DFT results

| compound | symmetry | method | result |
|---|---|---|---|
| orthorhombic FeMg14CuO16 | Pmmm | HSE06 | calculated energy gap for one spin direction 3.98 eV |
| monoclinic Co2Sc3Ge4 | C2/m | r²SCAN | bulk modulus K 110 GPa |